Calculated properties

Mg5Zr4 [No. 139] / r2SCAN / elastic constant (C11) 113 GPa / elastic constant (C12) 14.5 GPa / elastic constant (C13) 53.5 GPa / elastic constant (C33) 80.9 GPa / elastic constant (C44) 59.9 GPa / elastic constant (C66) 25.9 GPa
SrPdZn2In [Imm2] / r2SCAN / elastic constant (C44) 29.1 GPa / elastic constant (C55) 24.8 GPa / elastic constant (C66) 15.8 GPa